DFT results

When the Hᵢ-F_O complex in polar orthorhombic hafnium dioxide [Pca2₁] (lowest-energy configuration for each charge state) is calculated with DD-r2SCAN (remark: not checked against measurements), the (0/-2) transition level above the valence band is 5.84 eV, the pressure coefficient of the (0/-2) charge transition level with respect to the valence band edge is 14 meV/GPa and the pressure coefficient of EC − ε(0/-2) is -2 meV/GPa.